First-principles data

Within optB86b-vdW, monolayer WS2 on a polar monolayer of CuInP2S6 (2×2 on 1×1 cells, the polar layer strained to fit, the polar layer's dipole away from WS2, which lies on its side without the Cu) (remark: not checked against measurements; this method probably binds layers somewhat too strongly) is found to have an interlayer binding energy of 19.34 meV/Å^2.
Within rev-vdW-DF2, a parallel bilayer of CdCl2 sliding from AbC AbC to AbC BcA stacking (sites lettered from the bottom, anions in capitals) (remark: not checked against measurements; this method probably binds layers somewhat too strongly) is found to have a layer–layer binding energy E_b in the AbC AbC stacking of 11.84 meV/Å^2, a sliding energy barrier from AbC AbC stacking of 13.13 meV per unit cell, an area-normalized sliding barrier from AbC AbC stacking of 1.032 meV/Å^2 and an interlayer slip barrier from AbC BcA stacking of 12.72 meV per unit cell.
a bilayer of GaSe-type GaInSe2 (Se-Ga-In-Se from the bottom) on ZrSe2 sliding from AbC AccA to AbC BaaB stacking (sites lettered from the bottom, anions in capitals, strained to a common lattice) was studied in rev-vdW-DF2 (remark: not checked against measurements; sensitive to the choice of valence shells), where its interlayer binding energy (in AbC AccA stacking) equals 17.58 meV/Å², its sliding barrier per unit cell out of AbC AccA stacking equals 22.83 meV per unit cell, its ΔE_slide/A out of AbC AccA stacking equals 1.794 meV/Å^2, its sliding energy barrier per cell from AbC BaaB stacking equals 7.89 meV per unit cell and its peak shear stress between the layers when sliding away from AbC AccA stacking equals 350 MPa.
Within optB86b-vdW, a bilayer of GaSe-type Ga2SSe (Se-Ga-Ga-S from the bottom) on HfS2 sliding from AbC AccA to AbC BaaB stacking (sites lettered from the bottom, anions in capitals, strained to a common lattice) (remark: not checked against measurements; sensitive to the choice of valence shells) is found to have an interlayer binding energy (in AbC AccA stacking) of 20.56 meV/Å², a sliding barrier per unit cell out of AbC AccA stacking of 20.06 meV per unit cell, a ΔE_slide/A out of AbC AccA stacking of 1.740 meV/Å^2, a sliding energy barrier per cell from AbC BaaB stacking of 5.51 meV per unit cell and a peak shear stress between the layers when sliding away from AbC AccA stacking of 350 MPa.
a vertical heterostructure of one GaS monolayer on one polar α-In2Se3-type Ga2S3 monolayer (1×1 on 1×1 cells, the polar layer strained to fit, the polar layer's dipole away from GaS, which lies on its sixfold side) was studied in optB86b-vdW (remark: not checked against measurements; this method probably binds layers somewhat too strongly), where its interlayer binding energy equals 19.95 meV/Å^2.
a bilayer of GaSe-type GaInSe2 (Se-In-Ga-Se from the bottom) on SnSe2 sliding from AbC AccA to AbC BaaB stacking (sites lettered from the bottom, anions in capitals, strained to a common lattice) was studied in optB86b-vdW (remark: not checked against measurements; sensitive to the choice of valence shells), where its interlayer binding energy (in AbC AccA stacking) equals 19.86 meV/Å², its sliding barrier per unit cell out of AbC AccA stacking equals 22.57 meV per unit cell, its ΔE_slide/A out of AbC AccA stacking equals 1.748 meV/Å^2, its sliding energy barrier per cell from AbC BaaB stacking equals 11.72 meV per unit cell and its peak shear stress between the layers when sliding away from AbC AccA stacking equals 348 MPa.
a bilayer of SnSSe (Se-Sn-S from the bottom) on SnSSe (S-Sn-Se from the bottom) sliding from AbC AbC to AbC BcA stacking (sites lettered from the bottom, anions in capitals) was studied in DFT (LDA) (remark: not checked against measurements; the LDA lacks long-range dispersion), where its layer–layer binding energy E_b in the AbC AbC stacking equals 12.55 meV/Å^2.
Within DFT (LDA), a bilayer of GaSe-type Ga2SeTe (Se-Ga-Ga-Te from the bottom) on ZrSe2 sliding from AbC AccA to AbC BaaB stacking (sites lettered from the bottom, anions in capitals, strained to a common lattice) (remark: not checked against measurements; rough, as the gap is nearly or fully closed; the LDA lacks long-range dispersion) is found to have an interlayer binding energy (in AbC AccA stacking) of 11.50 meV/Å².
a 5-layer stack of H-MoTe2 in AbA BcB CaC BcB CaC stacking (sites lettered from the bottom, anions in capitals) was studied in r²SCAN+rVV10 (remark: not checked against measurements), where its interlayer adhesion energy per interface equals 21.64 meV/Å^2, its electrostatic potential jump from the vacuum below to the vacuum above equals -105.7 mV and its vertical 2D polarization (up is positive) equals -0.936 pC/m.
a 6-layer WSe2 stack with AbA CaC AbA BcB AbA BcB stacking (sites lettered from the bottom, anions in capitals) was studied in DFT (LDA) (remark: not checked against measurements; the LDA lacks long-range dispersion), where its interlayer adhesion energy per interface equals 12.43 meV/Å^2.
a heterostructure of monolayer ZrS2 on polar monolayer CuBiP2S6 (√3×√3 on 1×1 cells, rotated by 30°, the polar layer strained to fit, the polar layer's dipole towards ZrS2, which lies on its side with the Cu) was studied in rev-vdW-DF2 (remark: not checked against measurements; this method probably binds layers somewhat too strongly), where its interlayer binding energy equals 18.69 meV/Å^2.
a parallel bilayer of CdI2-type ZnCl2 on HfS2 sliding from AbC AbC to AbC BcA stacking (sites lettered from the bottom, anions in capitals, strained to a common lattice) was studied in rev-vdW-DF2 (remark: not checked against measurements; this method probably binds layers somewhat too strongly), where its layer–layer binding energy E_b in the AbC AbC stacking equals 15.47 meV/Å^2, its sliding energy barrier from AbC AbC stacking equals 16.45 meV per unit cell, its area-normalized sliding barrier from AbC AbC stacking equals 1.473 meV/Å^2 and its interlayer slip barrier from AbC BcA stacking equals 6.45 meV per unit cell.
parallel bilayer BN on the sliding pathway with initial state Ab Bc and final state Ab Ca (at +4% biaxial strain, sites lettered from the bottom, anions in capitals) was studied in rev-vdW-DF2 (remark: not checked against measurements; this method probably binds layers somewhat too strongly), where its interlayer binding energy equals 19.25 meV/Å^2, its sliding energy barrier equals 4.99 meV per unit cell and its sliding energy barrier per unit area equals 0.846 meV/Å^2.
Within optB86b-vdW, a 5-layer stack of InSe in AbbA BccB CaaC AbbA CaaC stacking (sites lettered from the bottom, anions in capitals) (remark: not checked against measurements; sensitive to the choice of valence shells) is found to have an interlayer adhesion energy per interface of 18.84 meV/Å^2.
a 4-layer stack of MoS2 in AbA BaB AbA BaB stacking (sites lettered from the bottom, anions in capitals) was studied in optB86b-vdW (remark: not checked against measurements; this method probably binds layers somewhat too strongly), where its interlayer adhesion energy per interface equals 25.33 meV/Å^2.
Within rev-vdW-DF2, a GaSe-type In2SeTe homobilayer with Se-terminated inner faces, Te-terminated outer faces and In pairs mid-layer, sliding from the AbbA BccB to the AbbA CaaC stacking (sites lettered from the bottom, anions in capitals) (remark: not checked against measurements; sensitive to the choice of valence shells) is found to have an interlayer binding energy of 15.94 meV/Å^2, a sliding energy barrier of 25.93 meV per unit cell, a sliding energy barrier per unit area of 1.711 meV/Å^2 and a maximum shear stress along the interlayer sliding path of 355 MPa.